First-principles data

[SevenNet-l3i5 (machine-learned potential)] HfZr3CN3 (P3m1): modulus of rigidity (Hill average) = 121.1 GPa, Hill-averaged Young's modulus = 311.9 GPa, single-crystal elastic constant C11 = 419.9 GPa, single-crystal elastic constant C12 = 167.1 GPa, single-crystal elastic constant C13 = 142.3 GPa, single-crystal elastic constant C33 = 455.7 GPa
[SevenNet-0 (machine-learned potential)] Sc₅AlN₆ (No. 47): modulus of rigidity (Hill average) = 109.9 GPa, Hill-averaged Young's modulus = 279.0 GPa, Poisson's ratio (Voigt–Reuss–Hill average) = 0.270, longitudinal wave velocity of the polycrystalline aggregate = 9.072 km/s, speed of sound (shear waves, polycrystal) = 5.096 km/s, ΘD (elastic) = 759.5 K